LDA predicts that titanite-type CaGe2O5 (C2/c) (at 16 GPa) has a calculated min. direct gap of 3.573 eV.